Simulation summary

Q: What does PBEsol give for the (100) surface of W2CoB2 (Immm) (9.5 Å film)?
A: The density of electronic states g(E) within roughly 0.2 eV on either side of the Fermi level is 0.470 states/eV per atom.

Task: estimate the PW91 result for a (110)-oriented surface of rock-salt lanthanum phosphide (12.7-Å-thick slab) (remark: doubtful).
Answer: density of electronic states g(E) within roughly 0.2 eV on either side of the Fermi level 0.160 states/eV per atom

Q: What does PBE give for the (11-20) surface of PbSn (R-3m) (6.8 Å film)?
A: The density of electronic states g(E) within roughly 0.2 eV on either side of the Fermi level is 0.402 states/eV per atom.

Task: estimate the PBE result for a (112̄0)-oriented surface of CoPtCu (#156) (6.6-Å-thick slab).
Answer: density of electronic states g(E) within roughly 0.2 eV on either side of the Fermi level 1.038 states/eV per atom, spin polarization P close to the Fermi level -55.71 % and maximum atom-resolved spin moment 1.922 Bohr magnetons